Calculated properties

formula, space group, case, method, remark, result
NiAl, Pm-3m, "P trapped at a vacancy of Al, P next to 8 Ni and 6 Al, including the vacancy's formation, P taken from P2 gas, removed Al referred to the pure element", DFT (r2SCAN), not checked against measurements, solution energy E_sol excluding zero-point energy 0.22 eV; solution energy E_sol including zero-point energy 0.24 eV
Mo, Im-3m, "substrate-free layer, 0.67 nm thick, parallel to the (110) plane, 3 atomic planes, ordered array of 7.1 F adatoms per nm² on the upper surface, at 300 K, current flow in the [1-1-1] direction", DFT (r2SCAN), not checked against measurements, "width-normalized ballistic conductance 8.29 G₀/nm; area-specific ballistic conductance G_bal/A 0.959 ×10¹⁵ S/m²; ballistic conductance per unit area normalised by its bulk value 0.797; bulk-normalized conductivity (CRTA, same τ as bulk) 0.537; ballistic conductance relative to the clean film along the same crystal direction 0.616"
amorphous InGaZnO4 with a low mass density of 5.24 g cm⁻³, -, "O atom (bonded to 3 In; 3.45 Å from the defect) at an O vacancy holding one H (charge -1; as H on metal; the missing O was bonded to 1 In and 2 Zn; nearest metals Zn at 1.9 Å, In at 2.4 Å, Zn at 2.8 Å, Ga at 3.2 Å and Ga at 3.4 Å)", DFT (r2SCAN), "not checked against measurements; a learned potential made the glass; metals trap two of the electrons, and in HSE06 such forms are almost never as stable as charge +1; without the cell's charged background, about 0.2 eV higher per unit of positive charge; with the core hole its sign may differ", "ΔEB(O 1s, initial state) with respect to the pristine-film O average -0.30 eV; initial-state O 1s core-level shift (CLS) from the same atom's binding energy in the pristine structure 0.19 eV"
Al2=O• dangling bond near the a-Al2O3/1L MoS2 interface, -, "in the amorphous Al2O3, 1.7 Å away from interface 1", HSE06+D3(BJ), one site in one model, "total spin magnetisation in charge state 0 1 μB; d(O–Al), shortest bond of the O atom, q = 0 1.83 Å; IAO atomic charge of O for the defect in charge state 0 -0.46 e; highest Hirshfeld atomic spin density, on O, q = 0 0.82 μB"
an isolated pair of neutral Ne and Y atoms, -, lowest electronic state found, scalar-relativistic r²SCAN, -, E_HOMO at R = 0.5 Å -4.00 eV; E_HOMO at R = 0.6 Å -2.36 eV; E_HOMO at R = 0.7 Å -3.04 eV; E_HOMO at R = 0.8 Å -3.09 eV; E_HOMO at R = 0.9 Å -2.66 eV; E_HOMO at R = 1 Å -3.57 eV
hydroxylated α-cristobalite SiO2(101) with 4.9 single silanols per nm², -, "reaction O-AlMe(OiPr)* + H2O → O-Al(OH)(OiPr)* + CH4 (co-reactant's ligand exchange; following O-H* + AlMe2(OiPr) → O-AlMe(OiPr)* + CH4; the grafted Al is bonded to one O and one OH of the surface), in-plane supercell area 1.63 nm²", RPBE//r²SCAN+rVV10, r2SCAN+rVV10 missed its lab check on barriers; a lower path may exist, "activation energy from the adsorbed state 1.19 eV; ΔETS with reactants at infinite separation as reference 0.72 eV; Ea,rev (from adsorbed products) 1.99 eV"
pair of neutral O and Mo atoms in vacuum, -, "sign convention: + for a positive Mo end, state: lowest found", scalar-relativistic r²SCAN, -, μ(R = 0.45 Å) 1.97 D; μ(R = 0.5 Å) 1.35 D; μ(R = 0.6 Å) 0.73 D; μ(R = 0.7 Å) -0.49 D; μ(R = 0.8 Å) -3.83 D; μ(R = 0.9 Å) -3.41 D
beta-Si3N4, -, "carbon interstitial defect (C_i), charge -2, C1 symmetry, atom: the defect's C, with 1 N and 3 Si as neighbours", DFT (r2SCAN), -, "on-site IFC along the stiffest principal axis (rest of the lattice fixed) 38.6 eV/Å²; on-site force constant along the intermediate principal axis (all other atoms fixed) 35.2 eV/Å²; on-site IFC (softest axis, other atoms fixed) 20.4 eV/Å²"